Computed values

- H–Si(110) (every top-layer Si singly H-terminated), reaction Si-H* + SiHCl3 → Si-SiHCl2* + HCl, A = 1.25 nm² per cell: r2SCAN+rVV10 H–Cl separation at the saddle point for the bond that forms 1.74 angstrom, Si-Si separation at the saddle point (bond formed in the reaction) 2.65 angstrom, Si–H separation at the saddle point for the bond that breaks 1.83 angstrom, Si–Cl separation at the saddle point for the bond that breaks 2.68 angstrom, lower limit of the transition-state imaginary frequency 808 cm^-1
- removal of one chlorine atom from an isolated GeCl$_3$(NSi$_2$H$_6$) molecule to leave GeCl$_2$(NSi$_2$H$_6$): PBE0-D3(BJ)//ωB97X-D3(BJ) (remark: not checked against measurements) BDE at 0 K 3.84 eV
- bare Mo(110) slab, reaction [C6H5N]H* + MoOF4 → [C6H5N]MoOF3* + HF at a full inhibitor layer of aniline (bound by aniline → C6H6N* + ½ H2; 2.6 per nm²), A = 1.54 nm² per cell: r2SCAN+rVV10 q$_{Bader}$ of the reacting N atom at the transition state -1.31 e, q$_{Bader}$ of the reacting H atom at the transition state 0.66 e, q$_{Bader}$ of the reacting Mo atom at the transition state 2.55 e, q$_{Bader}$ of the reacting F atom at the transition state -0.77 e
- vapor-phase SnF$_4$(C$_2$H$_4$) splitting into neutral SnF$_4$ and C$_2$H$_4$ fragments: B2GP-PLYP-D3(BJ)//ωB97X-D3(BJ) (remark: not checked against measurements) BDE at 0 K 0.35 eV
- Ir(111) slab with a p(2×2) array of O adatoms in threefold fcc positions (¼ monolayer), C atom (bonded to 3 H and Si; C-Si 1.86 Å; one of 3 alike) of intact adsorbed SiMe4, surface coverage 0.98 nm⁻²: r2SCAN on r2SCAN+rVV10 geometries Bader charge on C in the ground state -0.73 e, range of initial-state C 1s core-level shifts among like atoms (max − min) 0.16 eV
- AlN, Ca substitutional on Al, charge state -1: r2SCAN (remark: such values missed their lab check) mean N 1s BE shift vs. defect-free bulk in the initial-state approximation (3 atoms 2.2 Å from the defect centre, lower-valued of 2 groups at this distance) -1.46 eV, N 1s BE shift vs. defect-free bulk in the initial-state approximation (single atom 2.2 Å from the defect centre, higher-valued of 2 environments at this distance) -1.15 eV, initial-state N 1s core-level binding energy shift relative to the pristine crystal for an atom 3.0 Å from the defect center -0.17 eV
- splitting of Si(GeH$_3$)(SiH$_3$)(OH)-SiH$_3$ (a cluster standing in for SiGe) at its Si-Si bond by HF in water, microsolvated by 3 extra waters, 1 mol/L etchant, associative route: PBE0-D3(BJ)/SMD//B3LYP-D4 (remark: this method missed its lab check) Gibbs free energy of association of the separated reactants into the reactant complex at 25 °C 15.0 kJ mol⁻¹, Gibbs energy change at 25 °C on going from the separated reactants to transition state 1 (Si-F formation accompanied by 2 H transfers) 56.1 kJ mol⁻¹, free energy ΔG of the reaction intermediate referenced to infinitely separated reactants (adduct, 25 °C) 49.8 kJ mol⁻¹, relative Gibbs energy of TS2 at 25 °C (Si-Si bond cleavage and 2 H transfers, separated reactants = 0) 94.7 kJ mol⁻¹, Gibbs free energy of the product complex relative to the separated reactants at 25 °C -63.4 kJ mol⁻¹
- amorphous mixed oxide of indium, gallium and zinc in the atomic proportions 2:1:1, Ga atom (bonded to 4 O at 1.82 to 1.94 Å), quenched sample no. 2, free of defects: HSE06 on r2SCAN geometries (remark: such values missed their lab check; a learned potential made the glass) ⁷¹Ga quadrupole coupling constant (C_Q) 19.0 MHz